[r2SCAN+rVV10] Si(100)-(2×1), with one H on each dimer atom, etch step (*Si)2(*SiH)Si(OH) + H2O2(g) → (*Si)(*SiH)Si(OH)2 + *Si(OH) (H2O2 breaking the Si-Si back bond), 1.18 nm² cell (remark: not checked against measurements): adsorption energy before reaction (negative if bound) = -0.50 eV, reaction energy (from the separated reactants to the product) = -4.39 eV